First-principles data

Calculations on an O atom (bonded to 1 In and 2 Ga at 1.83 to 2.14 Å) in amorphous InGaZnO4 (cooled at 3 K/ps) (defect-free, quenched sample 7) with LAK on r2SCAN geometries (remark: such values missed their lab check; a learned potential made the glass) yield a NQCC C_Q for ¹⁷O of 5.26 MHz.